Computed values

Within PET-OMat-S (machine-learned potential), cubic Hf4C3N (Pm-3m) is found to have a ΔE_mix vs. Fm-3m HfN and Fm-3m HfC of -61.38 meV atom⁻¹.

cubic Hf4CN3 (Pm-3m) was studied in PET-OMat-S (machine-learned potential), where its ΔE_mix vs. Fm-3m HfN and Fm-3m HfC equals -38.56 meV atom⁻¹.